Simulation summary

reaction Zn(C2H5)(acac)* → Zn(acac)* + C2H5* on Mo(110), acac: acetylacetonate; harmonic transition-state theory on r²SCAN+rVV10//rev-vdW-DF2 (remark: the same calculation in rev-vdW-DF2 missed its lab check on barriers; a reactant or product has no intact minimum); log10 k_fwd (s⁻¹) at 200 °C 7.6; log10 k_fwd (s⁻¹) at 300 °C 8.3; log10 k_fwd (s⁻¹) at 400 °C 8.7; log₁₀ of the surface reaction probability per collision from the gas phase at 300 °C 0.0
the reaction Ru(acac)3* → Ru(acac)2* + acac* on Al-terminated RuAl(100) precovered with 1.2 acac per nm², 1.61 nm² cell, acac: acetylacetonate; rev-vdW-DF2 (remark: this method missed its lab check on clean surfaces' barriers; the path may rise further; only an estimate, as no saddle converged); forward activation barrier from the adsorbed reactant 0.03 eV
the reaction cyclo[CH(O)CHCH2CHCHCH]* → cyclo[CCH(O)CHCHCHCH2]* + H* on Rh(211); rev-vdW-DF2 (remark: not checked against measurements); ΔEr (each adsorbed species calculated separately) -0.32 eV
Mg and Sn co-doped wurtzite AlN (8.33% and 8.33% of cation sites, respectively), stress-free, one quasi-random Al40Mg4Sn4N48 cell; DFT-LDA (remark: the same calculation in r2SCAN+rVV10 missed its lab check); ordinary component of the high-frequency dielectric tensor, E ⊥ c 4.73; optical dielectric constant along the c-axis 5.02
otherwise clean Si(001)-(2×1) with one subsurface Sb atom directly below the reaction site, reaction H* + H* → H2(g) (recombinative desorption) at the two atoms of one dimer (Si-H and Si-H), 2.36 nm² cell; transition-state theory on HSE06-D3(BJ)//r²SCAN+rVV10 (remark: r2SCAN+rVV10 missed its lab check on barriers; a lower path may exist); log10 of the rate coefficient for crossing the barrier, in s⁻¹, at 400 °C -5.3; log10 of the rate coefficient for crossing the barrier, in s⁻¹, at 600 °C -1.0; log10 of the rate coefficient for crossing the barrier, in s⁻¹, at 800 °C 1.7; log10 of the rate coefficient for crossing the barrier, in s⁻¹, at 1000 °C 3.6
SiC (P6_3mc, #186), single Shockley stacking fault (1SSF) (1,3) on the (0001) plane, 4H polytype, Zhdanov numbers counted towards the Si face; PBEsol on r²SCAN geometries; fault energy per unit area 17.7 mJ/m²
GaAs (F-43m) with Be on 6.25% of the Ga sites (1.4×10²¹ cm⁻³), periodic array of neutral dopants, at the undoped r2SCAN lattice, no spin-orbit coupling; LAK on r²SCAN geometries (remark: not checked against measurements); εv − εF for the undoped host with a jellium background at matched hole concentration 0.340 eV
the gas-phase dissociation GeF2 → GeF + F; ωB97M-V//ωB97X-D3(BJ) (remark: not checked against measurements); bond dissociation energy at 0 K 5.64 eV
clean wurtzite ZnO(10-10) surface, reaction Zn(Me2amd)* + H(Me2amd)(g) → Zn(Me2amd)2* + H* (on O) (Me2amd = N,N'-dimethylacetamidinate) at a top Zn atom (originally bonded to 3 O), 1.34 nm² cell; rev-vdW-DF2//r²SCAN+rVV10 (remark: not checked against measurements; a state may be metastable; crowded by its periodic images); reaction energy of the ligand's uptake -1.45 eV
the gas-phase protolysis MoO2F2 + N2H4 → MoO2(NH2NH)F + HF; ωB97M-V//ωB97X-D3(BJ) (remark: this method missed its lab check on transition metals' reaction enthalpies); ΔH_rxn at 298 K 17.8 kJ/mol; molar Gibbs energy change on reaction at 100 °C and a pressure of 1 bar 24.3 kJ/mol; molar Gibbs energy change on reaction at 200 °C and a pressure of 1 bar 25.7 kJ/mol; molar Gibbs energy change on reaction at 300 °C and a pressure of 1 bar 26.9 kJ/mol; molar Gibbs energy change on reaction at 400 °C and a pressure of 1 bar 27.9 kJ/mol
Cu2O(100) with 5.6 bridging OH per nm² (a model of copper's native oxide), carrying the product of O-H* + Ru(PhEt)(Et-chd) → O-Ru(PhEt)(Et-chd·H)*, reaction Ru(PhEt)(Et-chd·H)* + H2 → RuH(PhEt)* + Et-chd·H2, 1.43 nm² cell; rev-vdW-DF2//r²SCAN+rVV10 (remark: not checked against measurements); ΔEr for non-interacting reactants going to non-interacting products -0.80 eV
monoclinic HfO2, Fe in an interstitial position (Fe_i), charge +2, spin 2, about Ci symmetry, nucleus: Hf with 7 O at 2.04 to 2.24 Å and 1 Fe at 2.54 Å, 2.54 Å from the atom with the most spin, mean of 2 alike; HSE06 hybrid DFT; net spin within the atom's Voronoi cell -0.022 electrons; integrated s spin density inside the atomic PAW sphere -0.001 electrons; integrated p spin density inside the atomic PAW sphere -0.001 electrons; d contribution to the site's PAW-sphere spin magnetisation -0.020 electrons